First-principles data

compound & space group & case & method & result \\
\hline
FeNi6 & C2/m & - & DFT (PBE) & heat of formation -0.03 eV per atom \\
Fe & - & (0001) film, about 10 Å thick, with Ru for the outermost Fe & optB88-vdW & electronic DOS in a window of about ±0.2 eV centered on the Fermi energy 1.201 states/eV per atom; spin polarization around the Fermi energy 0.78 %; highest spin magnetic moment among all atomic sites 0.438 μB \\
A15 Ti₃Au & - & Ag substitutional on Au (Ag(Au)), dopant: Ag, 25% & DFT (r2SCAN) & a 5.095 Å; ⟨d⟩ from the doped site to its 12 NNs 2.860 Å; ΔV_atom/V_atom 0.439 % \\
rhombohedral Ti₂NO(112̄0) & R3̄m, No. 166 & 7.5 Å thin film & DFT (PBE) & work function Φ 3.01 eV \\